{"compound": "ZrOs2Si", "space_group": "Fm-3m", "method": "r2SCAN", "formation energy [eV atom⁻¹]": -0.45}
{"compound": "rock salt EuO", "method": "r2SCAN", "formation energy [eV atom⁻¹]": -3.03, "expt.": "formation enthalpy = -589.9 kJ/mol, or -3.057 eV/atom (cubic, 298 K)"}
{"compound": "Ti2GaCsO6", "space_group": "Immm", "method": "r2SCAN+rVV10", "formation energy [eV atom⁻¹]": -2.88}
{"compound": "CsGeICl2", "space_group": "Cm", "method": "r2SCAN", "formation energy [eV atom⁻¹]": -1.32}
{"compound": "Li2B4O7", "space_group": "I41cd", "method": "r2SCAN", "formation energy [eV atom⁻¹]": -2.59, "expt.": "formation enthalpy = -804 kcal/mol (298 K)"}
{"compound": "SnB2O3F2", "space_group": "P31m", "method": "PBE", "formation energy [eV atom⁻¹]": -2.34}
{"compound": "PdLi2F6", "space_group": "P-31m", "method": "r2SCAN+rVV10", "formation energy [eV atom⁻¹]": -2.26}
{"compound": "B2 ZnNd", "method": "r2SCAN", "formation energy [eV atom⁻¹]": -0.34}
{"compound": "TlMn2AsTe", "space_group": "P4/mmm", "method": "r2SCAN+rVV10", "formation energy [eV atom⁻¹]": -0.40}
{"compound": "MgB2H2", "space_group": "P-3m1", "method": "PBE", "formation energy [eV atom⁻¹]": 0.06}
{"compound": "NaAgAl2S4", "space_group": "Pc", "method": "HSEsol", "formation energy [eV atom⁻¹]": -1.12}
{"compound": "RhZrAs", "space_group": "F-43m", "method": "r2SCAN", "formation energy [eV atom⁻¹]": -1.16}
{"compound": "Ti2Rh4GaSb", "space_group": "P4/mmm", "method": "r2SCAN", "formation energy [eV atom⁻¹]": -0.83}
{"compound": "FeMn2KS4", "space_group": "C2/m", "method": "r2SCAN", "formation energy [eV atom⁻¹]": -1.03}
{"compound": "BeRh3Ca2", "space_group": "P63/mmc", "method": "r2SCAN", "formation energy [eV atom⁻¹]": -0.41}
{"compound": "Sn4Ni5Hf4", "space_group": "R3m", "method": "PBEsol", "formation energy [eV atom⁻¹]": -0.60}
{"compound": "PdAgK2Cl6", "space_group": "P4/mnc", "method": "HSEsol", "formation energy [eV atom⁻¹]": -1.20}
{"compound": "NbTa7ZrS", "space_group": "P4/nmm", "method": "PBE", "formation energy [eV atom⁻¹]": -0.28}
{"compound": "LaHf4Zn8", "space_group": "I4/mmm", "method": "r2SCAN", "formation energy [eV atom⁻¹]": -0.19}
{"compound": "Ta3LaO6", "space_group": "Immm", "method": "r2SCAN", "formation energy [eV atom⁻¹]": -2.88}
{"compound": "tetragonal YC2", "method": "PBE", "formation energy [eV atom⁻¹]": -0.21, "expt.": "formation enthalpy = -26 kcal/mol (298.15 K)"}
{"compound": "AcCs2Br5", "space_group": "Cmcm", "method": "PBE", "formation energy [eV atom⁻¹]": -1.98}
{"compound": "(H3O)Cl3·H2O", "space_group": "Pc", "method": "r2SCAN+D4", "formation energy [eV atom⁻¹]": -0.78}
{"compound": "V3Hg2F12", "space_group": "C2/m", "method": "r2SCAN+U", "formation energy [eV atom⁻¹]": -2.68}